Computed values

Formula & Space group & System & Method & Remark & Result \\
\hline
intermetallic Y$_{2}$Pt$_{2}$Sn & P4/mbm & - & r²SCAN-L & - & DOS within ~0.4 eV of E$_{F}$ 0.488 states/eV per atom \\
Ni$_{10}$PbSiAs$_{2}$ & I4/mmm & - & OFR2 & - & DOS within ~0.4 eV of E$_{F}$ 0.571 states/eV per atom \\
Hf2PdNi3Al2 & P3m1 & neutral Ni-on-Al antisite (next to 6 Ni), 32-atom cell & mBEEF & - & DOS within ~0.4 eV of E$_{F}$ 0.561 states/eV per atom \\
Mn3Se4Te2 & P3m1 & S substituting for Se (site 3 of 4), 1 in 16 & r²SCAN+rVV10 & - & DOS within ~0.4 eV of E$_{F}$ 0.343 states/eV per atom; spin polarization near the Fermi level 70.61 %; total spin moment per cell 36.79 Bohr magnetons; highest spin magnetic moment among all atomic sites 3.541 Bohr magnetons \\
intermetallic Co$_{2}$Pd$_{4}$Ni$_{5}$ & C2/m & - & r²SCAN+rVV10 & - & DOS within ~0.4 eV of E$_{F}$ 0.953 states/eV per atom; spin polarization near the Fermi level -70.60 %; highest spin magnetic moment among all atomic sites 2.151 Bohr magnetons \\
strontium platinum nickel oxide (Sr$_{2}$PtNiO$_{6}$) & R-3 & - & r2SCAN & - & DOS within ~0.4 eV of E$_{F}$ 0.494 states/eV per atom \\
ZrVN2 & P3m1 & Nb substituting for Zr (site 1 of 3), 16.7% Nb & LDA & - & DOS within ~0.4 eV of E$_{F}$ 0.621 states/eV per atom \\
intermetallic Ag$_{7}$Al$_{3}$ & P1 & - & LDA & - & DOS within ~0.4 eV of E$_{F}$ 0.262 states/eV per atom \\
YGa3Al2 & P-3m1 & neutral Ga vacancy (14-fold site), 36-atom cell & HSE06 & - & DOS within ~0.4 eV of E$_{F}$ 0.298 states/eV per atom \\
Mo3B2 & P4/mbm & Nb substituting for Mo (12-fold site), 1 in 18 & PBEsol & - & DOS within ~0.4 eV of E$_{F}$ 0.519 states/eV per atom \\
L12 NbRu$_{3}$ & - & Ir substitutional on Nb, 1 in 8 & PBEsol & - & DOS within ~0.4 eV of E$_{F}$ 1.038 states/eV per atom \\
titanium telluride (TiTe) & P4/nmm & neutral vacant Ti site, 32-atom cell & LDA & - & DOS within ~0.4 eV of E$_{F}$ 0.650 states/eV per atom \\
intermetallic AuAl & P-6m2 & In substitutional on Al, 3.7% In & HSE06 & - & DOS within ~0.4 eV of E$_{F}$ 0.260 states/eV per atom \\
intermetallic V$_{2}$Cu$_{3}$Au & Pm & - & PBEsol & - & DOS within ~0.4 eV of E$_{F}$ 0.915 states/eV per atom \\
intermetallic Y$_{2}$Rh$_{3}$PdIn$_{2}$ & P3m1 & - & HISS & - & DOS within ~0.4 eV of E$_{F}$ 0.423 states/eV per atom \\
AuCu I & - & In substitutional on Au, 1 in 16 & HSE06 & doubtful: it relaxed to a cell whose proportions differ from the given one's by over 8% & DOS within ~0.4 eV of E$_{F}$ 0.241 states/eV per atom \\
Pt16Au2Ag9 & Imm2 & close pair & HSE06 & - & DOS within ~0.4 eV of E$_{F}$ 0.608 states/eV per atom \\
intermetallic LiZr$_{3}$ & I4/mmm & Hf substitutional on Li, 1 in 8 & vdW-DF3-opt1 & - & DOS within ~0.4 eV of E$_{F}$ 1.106 states/eV per atom \\
barium gold phosphide (Ba$_{8}$Au$_{2}$P) & C2/m & - & mTASK & - & DOS within ~0.4 eV of E$_{F}$ 0.751 states/eV per atom \\
Pd2Au7CuSn6 & Pm & - & PBEsol & - & DOS within ~0.4 eV of E$_{F}$ 0.356 states/eV per atom; isotropic shear modulus μ (Hill approximation) 17.11 GPa; aggregate Young's modulus Y (VRH) 48.45 GPa; Poisson's ratio (Voigt–Reuss–Hill average) 0.416 \\
Rh2CuAgAl8 & P-1 & - & HSE12s & doubtful & DOS within ~0.4 eV of E$_{F}$ 0.212 states/eV per atom \\
U2SbN2 & I4/mmm & neutral N vacancy, 25-atom cell & rVV10 & - & DOS within ~0.4 eV of E$_{F}$ 1.482 states/eV per atom; spin polarization near the Fermi level 85.75 %; total spin moment per cell 17.98 Bohr magnetons; highest spin magnetic moment among all atomic sites 1.426 Bohr magnetons \\
intermetallic Ti$_{3}$TaAl$_{8}$ & Amm2 & - & vdW-DF & - & DOS within ~0.4 eV of E$_{F}$ 0.439 states/eV per atom \\
BaFeCoP2 & I-4m2 & - & vdW-DF-cx & - & DOS within ~0.4 eV of E$_{F}$ 0.586 states/eV per atom \\
magnesium indium vanadium oxide (MgInVO$_{4}$) & Imma & - & PBEsol+SOC & - & DOS within ~0.4 eV of E$_{F}$ 0.417 states/eV per atom; highest spin magnetic moment among all atomic sites 1.821 Bohr magnetons; maximum magnitude of the site-projected orbital moment 0.067 Bohr magnetons \\
A15 Mo3Si & Pm-3n & Nb substituting for Si, 1 in 8 & HSE06 & - & DOS within ~0.4 eV of E$_{F}$ 0.424 states/eV per atom \\
cobalt zirconium silicide (Co$_{2}$ZrSi$_{2}$) & I4/mmm & vanadium substitutional on Zr, 1 in 5 & PBEsol & - & DOS within ~0.4 eV of E$_{F}$ 0.607 states/eV per atom; spin polarization near the Fermi level 4.22 %; total spin moment per cell 0.838 Bohr magnetons; highest spin magnetic moment among all atomic sites 0.869 Bohr magnetons \\
intermetallic PtAu$_{5}$Cu$_{6}$ & Immm & neutral vacant Cu site (next to 6 Au, 4 Cu and 2 Pt), 36-atom cell & HISS & - & DOS within ~0.4 eV of E$_{F}$ 0.183 states/eV per atom \\
sodium chromium molybdenum oxide (Na$_{2}$CrMoO$_{4}$) & P2/m & W substitutional on Mo, 1 in 4 & r2SCAN & doubtful: two programs disagree under PBEsol & DOS within ~0.4 eV of E$_{F}$ 0.003 states/eV per atom; total spin moment per cell 12 Bohr magnetons \\
TiMnPd14 & P4/mmm & neutral C interstitial, 32-atom cell & r2SCAN & - & DOS within ~0.4 eV of E$_{F}$ 0.827 states/eV per atom; spin polarization near the Fermi level -8.96 %; highest spin magnetic moment among all atomic sites 4.207 Bohr magnetons \\
intermetallic LaYAg$_{2}$ & Fm-3m & Pt substitutional on Ag, 1 in 16 & MS-B86bl & - & DOS within ~0.4 eV of E$_{F}$ 0.816 states/eV per atom \\
niobium sulfide (Nb$_{3}$S$_{4}$) & P6$_{3}$/m & P substitutional on S (6-fold site), 1 in 16 & HSE12s & - & DOS within ~0.4 eV of E$_{F}$ 0.280 states/eV per atom \\